DFT results

MACE-MPA-0 (machine-learned potential) gives Co1 Cu1 Ga8 Rh6 (space group I4/mmm) a V/N of 13.7 Å³/atom.
GGA-PBEsol predicts that K1 Mg2 Rb1 Sb2 (space group P4mm) has a V/N of 32.4 Å³/atom.
GGA-PBEsol predicts that Cu1 Pt1 Zr4 (space group P2/m) has a V/N of 19.1 Å³/atom.
Stillinger-Weber (force field) gives Cd2Hg4Se3S3 (space group P1) a V/N of 26.5 Å³/atom.